DFT results

According to DFT-HSE06, a (010) slab of Cu2Ni3Sn2 in Cm (9.7 Å thick film) (remark: doubtful: it includes the strain energy of another functional's geometry) has a γ_surf of 1.14 J/m^2.
According to DFT-PBEsol, a (11-20) slab of Cs2K2HgSb2 in R-3m (12.2 Å thick film) has a conduction band minimum below the vacuum level of 2.11 eV.
According to DFT-HSE06, a substitutional Mg impurity at the Ag site (next to 12 Ag) in NiAg7 in Fm-3m (substitution level 1/28) has an average DOS within approximately ±0.4 eV of the Fermi level of 0.260 states/eV per atom.
At the N12 level, a neutral vacant Ni site in ScPtPdNi in Pmmm (32-atom host supercell, chemical potentials taken from the elemental phases) (remark: doubtful: it includes the strain energy of another functional's geometry) shows an E_form of 1.53 eV.
According to DFT-r2SCAN, a substitutional Rh impurity at the Zr site in c-Zr3N4 in I-43d (Rh doping level: 16.7%) has a M_tot per cell of 0.984 μB and a highest spin magnetic moment among all atomic sites of 0.445 μB.
According to WC, YRu2Ge2 in I4/mmm has an average DOS within approximately ±0.2 eV of the Fermi level of 0.541 states/eV per atom.
According to DFT-r2SCAN, the neutral Te self-interstitial in PtTe2 in Pa-3 (24-atom host supercell) has a calculated highest occupied to lowest unoccupied eigenvalue gap of 0.000 eV.
According to DFT-r2SCAN, Ni3PtSi8 in Pm-3m has a mean atomic volume of 13.8 Å^3/atom.
According to DFT-r2SCAN, a neutral P vacancy (site 3 of 6) in Ta3Nb5P8 in Amm2 (32-atom cell) has a calculated highest occupied to lowest unoccupied eigenvalue gap of 0.000 eV.
According to DFT-HSE06, SrPb4Se4S in Immm has a mean interatomic distance between sulfur and its 6 nearest neighbouring atoms of 3.039 Å.
According to DFT-r2SCAN, FeIr3Ga2 in P4/mmm has an average DOS within approximately ±0.2 eV of the Fermi level of 0.275 states/eV per atom, a spin polarization near the Fermi level of -38.23 % and a highest spin magnetic moment among all atomic sites of 3.345 μB.
At the HISS level, a (100) slab of SrTcO3 in C2/m (12.2 Å thick film) shows a calculated minimum vertical band gap of 2.222 eV.